Calculated properties

According to ωB97M-V//ωB97X-D3(BJ), the gas-phase protolysis SiH(N(CH3)2)3 + CH3OH → Si(N(CH3)2)3(OCH3) + H2 has a Eckart tunneling factor at the highest transition state (100 °C) of 1.7, a Eckart tunneling factor at the highest transition state (200 °C) of 1.4, a Eckart tunneling factor at the highest transition state (300 °C) of 1.3 and a Eckart tunneling factor at the highest transition state (400 °C) of 1.2.
At the DFT-PBEsol level, the V vacancy on Si-terminated C40 VSi2(10-12) (ideal cut, lowest-energy termination) (remark: not checked against measurements; its lowest form is Si vacancy plus Si on V's site; uses lower magnetic states in which it wasn't relaxed; this ideal face wouldn't be stable in equilibrium) shows an effective formation energy (against the bulk, stoichiometric crystal at 300 °C) of 0.98 eV.
At the LAK on r²SCAN geometries level, hexagonal ZnO (P63mc) in which Lu substitutes for 1.39% of the Zn (dopant concentration 5.9×10²⁰ cm⁻³) (regularly spaced neutral dopants, constrained to the pristine r2SCAN cell, no SO coupling) (remark: not checked against measurements) shows a Fermi level above the conduction band edge (undoped host with as many electrons in jellium) of 0.836 eV.
At the r²SCAN+rVV10 level, the band of the torsion of OH bonded to Si (mixed with the rock of CH3 bonded to N; the higher in wavenumber of 2 such; one mode per cell) at the reacting site after the step Al-O-H* + Hf(NMe2)4 → Al-O-Hf(NMe2)3* + HNMe2 (earlier: AlMe3 monomer binds at O-H and loses Me as CH4, then H2O replaces the grafted group's Me with OH, releasing CH4 (twice)) on α-cristobalite SiO2(101) surface with 4.9 single silanol groups per nm² (simulation cell of 1.6 nm²) (remark: such values missed their lab check in r2SCAN+rVV10; the product may have lower forms) shows a harmonic wavenumber of 1195 cm-1.